{"compound": "langasite-type STGS", "method": "r²SCAN", "net spin moment [μB per atom]": 0.00}
{"compound": "AcRu₂B₂", "space_group": "I4/mmm", "method": "r²SCAN", "net spin moment [μB per atom]": 0.00}
{"compound": "CsOsSn₄", "space_group": "I4/mcm", "method": "PBE", "net spin moment [μB per atom]": 0.00}
{"compound": "ScTi₂As₃Se₆", "space_group": "P3̄1m", "method": "r²SCAN", "net spin moment [μB per atom]": 0.00}
{"compound": "CdSc2S4", "space_group": "Fd-3m", "method": "r2SCAN+rVV10", "net spin moment [μB per atom]": 0.00}
{"compound": "BaAuGe", "space_group": "P6₃/mmc", "method": "PBE", "net spin moment [μB per atom]": 0.00}
{"compound": "YNiBi", "space_group": "P4/nmm", "method": "r2SCAN+rVV10", "net spin moment [μB per atom]": 0.00}
{"compound": "AcPdSi", "space_group": "I4₁md", "method": "r²SCAN", "net spin moment [μB per atom]": 0.00}
{"compound": "Tl₂SrXeS₂", "space_group": "R3̄m", "method": "rev-vdW-DF2", "net spin moment [μB per atom]": 0.00}
{"compound": "Na₅Sr₂Sb₃", "space_group": "I4/mmm", "method": "r²SCAN", "net spin moment [μB per atom]": 0.00}
{"compound": "Na3ErCl6", "space_group": "P-3c1", "method": "r²SCAN", "remark": "4f moments left out", "net spin moment [μB per atom]": 0.00}
{"compound": "CuGeCl₃", "space_group": "R3", "method": "r2SCAN+rVV10", "net spin moment [μB per atom]": 0.00}